First-principles data

gaseous Rh(CO)(CNMe)⁺, singlet, cation of: carbonyl(methyl isocyanide)rhodium | ωB97M-V//ωB97X-D3(BJ) (remark: a ground state's spin is unsure) | electronic energy of the triplet state with respect to the singlet state: -0.06 eV
gaseous IrF3Cl⁺, singlet, cation of: chlorotrifluoroiridium | PBE0-D3(BJ)//ωB97X-D3(BJ) (remark: a ground state's spin is unsure) | electronic energy of the triplet state with respect to the singlet state: -0.04 eV | singlet–quintet electronic energy gap (E_quintet − E_singlet): 0.01 eV
gaseous Mg(allyl)⁺, singlet, cation of: (allyl)magnesium | r2SCAN-D4//ωB97X-D3(BJ) | electronic energy of the triplet state with respect to the singlet state: 0.31 eV
gaseous RuOBr⁺, singlet, cation of: bromooxoruthenium | r2SCAN-D4//ωB97X-D3(BJ) (remark: a ground state's spin is unsure) | electronic energy of the triplet state with respect to the singlet state: 0.06 eV | singlet–quintet electronic energy gap (E_quintet − E_singlet): -0.07 eV
gaseous Rh(thd), name: (2,2,6,6-tetramethyl-3,5-heptanedionato)rhodium | r2SCAN-D4//ωB97X-D3(BJ) (remark: a ground state's spin is unsure) | electronic energy of the triplet state with respect to the singlet state: 0.12 eV
gaseous Zr(NEtMe)3⁻, singlet, anion of: tris(ethylmethylamido)zirconium | B2GP-PLYP-D3(BJ)//ωB97X-D3(BJ) (remark: more diffuse functions might bind the anion more) | electronic energy of the triplet state with respect to the singlet state: 0.54 eV
gaseous HfF2(NH3), name: amminedifluorohafnium | PBE0-D3(BJ)//ωB97X-D3(BJ) (remark: the spin-orbit correction may lower a closed shell slightly too much) | electronic energy of the triplet state with respect to the singlet state: 0.40 eV
gaseous W(NtBu)(NMe2)⁺, singlet, cation of: (tert-butylimido)(dimethylamido)tungsten | r2SCAN-D4//ωB97X-D3(BJ) (remark: a ground state's spin is unsure) | electronic energy of the triplet state with respect to the singlet state: 0.02 eV
gaseous La(OMe), name: methoxolanthanum | r2SCAN-D4//ωB97X-D3(BJ) | electronic energy of the triplet state with respect to the singlet state: 0.08 eV
gaseous TaCl3(NH2)⁻, singlet, anion of: amidotrichlorotantalum | r2SCAN-D4//ωB97X-D3(BJ) | electronic energy of the triplet state with respect to the singlet state: 0.15 eV
gaseous Sc(SH), name: (sulfanyl)scandium | ωB97M-V//ωB97X-D3(BJ) (remark: a ground state's spin is unsure; spin-contaminated) | electronic energy of the triplet state with respect to the singlet state: 0.15 eV
gaseous IrO(OH)2⁻, singlet, anion of: dihydroxooxoiridium | ωB97M-V//ωB97X-D3(BJ) (remark: a ground state's spin is unsure) | electronic energy of the triplet state with respect to the singlet state: 0.12 eV
gaseous HfCpH2⁻, singlet, anion of: (cyclopentadienyl)dihydridohafnium | r2SCAN-D4//ωB97X-D3(BJ) (remark: a ground state's spin is unsure) | electronic energy of the triplet state with respect to the singlet state: -0.13 eV
gaseous Zr(NMe2)2(OH)⁻, singlet, anion of: bis(dimethylamido)(hydroxo)zirconium | B2GP-PLYP-D3(BJ)//ωB97X-D3(BJ) | electronic energy of the triplet state with respect to the singlet state: 0.69 eV
gaseous Ni(PH3), name: (phosphine)nickel | r2SCAN-D4//ωB97X-D3(BJ) | electronic energy of the triplet state with respect to the singlet state: 0.45 eV
gaseous MoCp2Br⁻, singlet, anion of: bromobis(cyclopentadienyl)molybdenum | PBE0-D3(BJ)//ωB97X-D3(BJ) | electronic energy of the triplet state with respect to the singlet state: 0.34 eV
gaseous OsO3F⁻, singlet, anion of: fluorotrioxoosmium | ωB97M-V//ωB97X-D3(BJ) | electronic energy of the triplet state with respect to the singlet state: 0.27 eV
gaseous LaMe2⁻, singlet, anion of: dimethyllanthanum | B2GP-PLYP-D3(BJ)//ωB97X-D3(BJ) | electronic energy of the triplet state with respect to the singlet state: 0.44 eV
gaseous MoO2(OiPr)⁻, singlet, anion of: isopropoxodioxomolybdenum | PBE0-D3(BJ)//ωB97X-D3(BJ) | electronic energy of the triplet state with respect to the singlet state: 0.12 eV
gaseous MoCp(CO)2⁻, singlet, anion of: dicarbonyl(cyclopentadienyl)molybdenum | PBE0-D3(BJ)//ωB97X-D3(BJ) | electronic energy of the triplet state with respect to the singlet state: 0.14 eV
gaseous WF3(OH), name: trifluoro(hydroxo)tungsten | ωB97M-V//ωB97X-D3(BJ) | electronic energy of the triplet state with respect to the singlet state: 0.52 eV
gaseous Co(PF3)2⁻, singlet, anion of: bis(trifluorophosphine)cobalt | B2GP-PLYP-D3(BJ)//ωB97X-D3(BJ) (remark: a ground state's spin is unsure) | electronic energy of the triplet state with respect to the singlet state: -0.95 eV
gaseous HfMe2, name: dimethylhafnium | ωB97M-V//ωB97X-D3(BJ) (remark: the spin-orbit correction may lower a closed shell slightly too much) | electronic energy of the triplet state with respect to the singlet state: 0.55 eV
gaseous IrO2F, name: fluorodioxoiridium | B2GP-PLYP-D3(BJ)//ωB97X-D3(BJ) | electronic energy of the triplet state with respect to the singlet state: 0.79 eV
gaseous Ta(SH)4⁻, singlet, anion of: tetrakis(sulfanyl)tantalum | ωB97M-V//ωB97X-D3(BJ) (remark: a ground state's spin is unsure; spin-contaminated) | electronic energy of the triplet state with respect to the singlet state: 0.04 eV
gaseous VI4⁺, singlet, cation of: vanadium tetraiodide | PBE0-D3(BJ)//ωB97X-D3(BJ) | electronic energy of the triplet state with respect to the singlet state: 0.55 eV
gaseous Ir(CO)⁻, singlet, anion of: carbonyliridium | PBE0-D3(BJ)//ωB97X-D3(BJ) | electronic energy of the triplet state with respect to the singlet state: 0.51 eV
gaseous Hf(MeCp)(NMe2), name: (dimethylamido)(methylcyclopentadienyl)hafnium | r2SCAN-D4//ωB97X-D3(BJ) (remark: a ground state's spin is unsure) | electronic energy of the triplet state with respect to the singlet state: -0.02 eV
gaseous Mo(CO)(NO)⁻, singlet, anion of: carbonyl(nitrosyl)molybdenum | B2GP-PLYP-D3(BJ)//ωB97X-D3(BJ) (remark: the triplet is spin-contaminated, so the true gap may differ much) | electronic energy of the triplet state with respect to the singlet state: 1.22 eV
gaseous Hf(EtCp)⁺, singlet, cation of: (ethylcyclopentadienyl)hafnium | B2GP-PLYP-D3(BJ)//ωB97X-D3(BJ) (remark: a ground state's spin is unsure) | electronic energy of the triplet state with respect to the singlet state: 0.04 eV
gaseous Ir(Me-amd)2⁺, singlet, cation of: bis(N,N'-dimethylacetamidinato)iridium | PBE0-D3(BJ)//ωB97X-D3(BJ) (remark: a ground state's spin is unsure) | electronic energy of the triplet state with respect to the singlet state: 0.17 eV
gaseous TaHF3⁻, singlet, anion of: trifluorohydridotantalum | PBE0-D3(BJ)//ωB97X-D3(BJ) | electronic energy of the triplet state with respect to the singlet state: 0.27 eV